When a surface O atom (bonded to Si, and to Zr of the adsorbate; 0.4 Å below the adsorbate-free surface's top heavy atom) beside the adsorbed product of the step O-Zr(NMe2)3* + O3 → O-Zr(NMe2)2(NMeCH2-OOOH)* (earlier: Zr(NMe2)4 binds at O-H and loses NMe2 as HNMe2) on silanol-terminated SiO2 (α-cristobalite, (101) face) with 4.9 single ≡Si–OH sites per nm² (adsorbate coverage of 0.61 per nm²) is calculated with HSE06 ΔSCF on r²SCAN+rVV10 geometries (remark: its lab check passed, but had no case like this; the product may have lower forms), the binding energy Eb of the oxygen 1s level with respect to the vacuum level of the surface without adsorbates (calibrated to one measured line) is 536.34 eV and the O 1s core-level shift with respect to the substrate line is -1.61 eV.
When a surface O atom (bonded to 4 Hf; 3.6 Å below the adsorbate-free surface's top heavy atom) beside intact adsorbed HfCl4 on amorphous HfO2 with 6.7 F atoms/nm² (adsorbate coverage of 0.84 per nm²) is calculated with HSE06 ΔSCF on r²SCAN+rVV10 geometries (remark: its lab check passed, but had no case like this; one small patch, and a learned potential made the glass; the surface is metastable, as it has a lower form; a bond of the surface opens), the binding energy Eb of the oxygen 1s level with respect to the vacuum level of the surface without adsorbates (calibrated to one measured line) is 536.15 eV and the O 1s core-level shift with respect to the substrate line is 0.52 eV.
When a surface O atom (bonded to 2 Al, and to Ga of the adsorbate; accepting an H bond from O; 0.1 Å above the adsorbate-free surface's top heavy atom) beside the adsorbed product of the step O-H* + Ga2Cl6 → O-Ga2Cl5* + HCl on hydroxylated α-Al2O3(0001) surface with 15.3 bridging OH groups per nm² (adsorbate coverage of 0.73 per nm²) is calculated with r²SCAN ΔSCF on r²SCAN+rVV10 geometries (remark: its lab check passed, but had no case like this; the product may have lower forms), the binding energy Eb of the oxygen 1s level with respect to the vacuum level of the surface without adsorbates (calibrated to one measured line) is 534.21 eV, the O 1s core-level shift with respect to the substrate line is -0.03 eV, the O 1s CLS in the initial-state approximation, relative to the substrate peak is 0.07 eV and the ΔBE_final(O 1s) vs. substrate peak is -0.10 eV.